fluorinated monoclinic HfO2(-111), with 18.3 F per nm², F atom (bonded to C; F-C 1.35 Å) of intact adsorbed hexafluorobutadiene, coverage 0.76 per nm²; r2SCAN+rVV10 (remark: the surface is metastable, as it has a lower form); height z (z = 0 at the top heavy atom of the adsorbate-free surface): 2.2 Å
hydroxylated α-Al2O3(0001) surface with 15.3 bridging OH groups per nm², O atom (in AlHO; bonded to H and Al) of the adsorbed product of the step (O)2AlMe* + H2O → (O)2Al(OH)* + CH4 (earlier: AlMe3 monomer binds at O-H and loses Me as CH4, then the grafted group loses Me as CH4 to another O-H), adsorption density 0.73 nm⁻²; r2SCAN+rVV10 (remark: the product may have lower forms); height z (z = 0 at the top heavy atom of the adsorbate-free surface): 2.3 Å